Calculated properties

Crystal & Symmetry & Case & Method & Remark & Result \\
\hline
Sr3Pt4Ge2 & C2/m & - & r2SCAN & - & theoretical VBM–CBM gap 0.0 eV \\
SrCa2O3 & P-3m1 & - & r2SCAN & - & theoretical VBM–CBM gap 3.9 eV \\
ordered HgAl$_{2.5}$In$_{1.5}$Sb$_{4}$Te & Pm & - & PBEsol & - & electron effective mass m* 0.03 m0 \\
RbPd2F5 & Imma & neutral Rb vacancy, 32-atom cell & r2SCAN & - & average outward displacement of the defect's nearest neighbors 0.071 Å; greatest distance moved by any host atom 1.010 Å \\
Ti$_{4}$AlSiC$_{2}$ & P-6m2 & Hf$_{Ti}$ center (site 1 of 2), substituted fraction x = 1/16 & PBEsol & - & electronic density of states near the Fermi level (within about 0.4 eV) 0.391 states/eV per atom \\
Ba2AuN & R-3m & - & HSE06 & - & volume 29 Å3/atom \\
LaScRhSi$_{2}$ & I-4m2 & (100) surface, thickness t = 8.3 Å & r2SCAN & - & average nearest-neighbour interatomic distance 2.601 Å; slab thickness between the outermost nuclei 6.418 Å; minimum distance between any two atoms 2.397 Å \\
MnPd2Pt2Zn3 & Pmmm & - & r²SCAN+rVV10 & - & electronic density of states near the Fermi level (within about 0.4 eV) 0.226 states/eV per atom; spin polarisation of the electronic states near the Fermi level -10.21 %; largest atomic spin magnetic moment 4.206 μ_B; mixing energy relative to MnPd$_{4}$Zn$_{3}$ and MnPt$_{4}$Zn$_{3}$ in the Pmmm structure -4.273 meV atom⁻¹ \\
osmium disilicide & Cmce & Ru$_{Os}$ center (site 2 of 2), substituted fraction x = 1/8 & PBEsol+DMFT & - & largest screened d-shell local moment in the paramagnetic phase 0.000 μ_B; highest instantaneous on-site magnetic moment of the d electrons 1.339 μ_B \\
ordered Hf$_{1.5}$Zr$_{1.5}$GaO & Cm & - & PBEsol & - & electronic density of states near the Fermi level (within about 0.4 eV) 0.540 states/eV per atom; mixing energy relative to Zr$_{3}$GaO and Hf$_{3}$GaO in the Cmcm structure 2.374 meV atom⁻¹ \\
CuZnAs & P-3m1 & (0001) surface, thickness t = 21.6 Å & MVS & - & workfunction 5.5 eV \\
LaRhSb$_{2}$ & P4/nmm & - & rev-vdW-DF2 & doubtful: it includes the strain energy of another functional's geometry & heat of formation -0.8 eV/atom \\
Rb2LiCoCl6 & P-3m1 & (11-20) surface, 10.3 Å film & HSE06 & - & theoretical min. direct gap 3.118 eV \\
BFN & Fm-3m & N$_{O}$ center, substituted fraction x = 1/24 & PBEsol+DMFT & not the ground state & largest screened d-shell local moment in the paramagnetic phase 4.700 μ_B; highest instantaneous on-site magnetic moment of the d electrons 4.728 μ_B \\
ordered AlAs$_{0.2}$Sb$_{0.8}$ & Imm2 & - & HSE06 & - & volume 28 Å3/atom \\
Ni$_{2}$AgCuIn$_{2}$ & P3m1 & - & MACE-MPA-0 (machine-learned potential) & - & C44 22.05 GPa; Hill-averaged Poisson ratio 0.421; polycrystalline longitudinal sound velocity 3.844 km/s; speed of sound (shear waves, polycrystal) 1.422 km/s; Θ$_{D}$ (elastic) 192.3 K \\
CaPdAgZn & R3m & - & r²SCAN+SOC & - & electronic density of states near the Fermi level (within about 0.2 eV) 0.359 states/eV per atom; mean magnitude of the group velocity on the Fermi surface 8.751 10⁵ m/s \\
lithium orthoniobate & I-43m & - & r²SCANh & - & theoretical maximum bandgap in the neighbourhood of the Fermi energy 5.385 eV; theoretical gap between the highest occupied and lowest unoccupied levels 5.385 eV \\
Nb$_{8}$Co & I4/mmm & (100) surface, thickness t = 4.8 Å & PBEsol & - & workfunction 3.8 eV \\
Sc$_{6}$IrTe$_{2}$ & P-62m & - & r2SCAN & - & volume 22 Å3/atom \\
Ca$_{4}$IrO$_{6}$ & R-3c & Sr$_{Ca}$ center (8-fold site), substituted fraction x = 1/16 & r2SCAN & - & lattice parameter a 9.376 Å; lattice parameter c 11.17 Å; mean dopant-site bond length (CN = 8) 2.586 Å; ΔV$_{atom}$/V$_{atom}$ 1.190 % \\
Ti$_{2}$HfMoC$_{4}$ & C2/m & - & PBEsol & - & Θ$_{D}$ (elastic) 743.3 K \\
Cu$_{2}$HgSnSe$_{2}$Te$_{2}$ & Fmm2 & Se$_{Te}^{0}$ center, 32 atoms per supercell & HSE06 & - & electronic density of states near the Fermi level (within about 0.4 eV) 0.049 states/eV per atom \\
Zr$_{2}$Ti$_{2}$CuAg & P4mm & - & PET-OMat-S (machine-learned potential) & - & isotropic shear modulus μ (Hill approximation) 34.15 GPa; VRH Young's modulus 92.08 GPa; mixing energy relative to ZrTiAg and ZrTiCu in the P4/nmm structure 5.961 meV atom⁻¹; Hill-averaged Poisson ratio 0.348; polycrystalline longitudinal sound velocity 4.661 km/s; speed of sound (shear waves, polycrystal) 2.249 km/s \\
β-ditantalum nitride & - & Sc$_{Ta}$ center, substituted fraction x = 1/18 & PET-MAD-S 1.6 (machine-learned potential) & - & substitution energy -0.9 eV \\
ZrTeHI & - & Se$_{Te}$ center in a sheet, substituted fraction x = 1/9 & GAM & doubtful & conduction band minimum below the vacuum level 2.8 eV \\
ordered Sn$_{0.5}$Ge$_{0.25}$Si$_{0.25}$ & P2$_{1}$/m & - & HSE06 & - & theoretical VBM–CBM gap 0.6 eV \\
LaRuGe$_{3}$ & I4mm & (100) surface, thickness t = 6.6 Å & PBEsol & - & workfunction 4.1 eV \\
FeAl$_{6}$ & Cmcm & As$_{Al}$ center (site 3 of 3), substituted fraction x = 1/24 & LDA & doubtful: it includes the strain energy of another functional's geometry & substitution energy 0.9 eV \\
ordered LiCl$_{0.5}$Br$_{0.5}$ & I-42d & I$_{Cl}$ center, substituted fraction x = 1/8 & HSE06 & - & theoretical maximum bandgap in the neighbourhood of the Fermi energy 5.717 eV; theoretical gap between the highest occupied and lowest unoccupied levels 5.717 eV \\
YTaGe & P4/nmm & - & rev-vdW-DF2 & - & electronic density of states near the Fermi level (within about 0.4 eV) 0.751 states/eV per atom \\
Ga$_{6}$P$_{4}$AsSb & P3m1 & As$_{P}^{0}$ center (site 3 of 4), 36 atoms per supercell & HSE06 & - & theoretical maximum bandgap in the neighbourhood of the Fermi energy 0.615 eV; theoretical gap between the highest occupied and lowest unoccupied levels 0.615 eV \\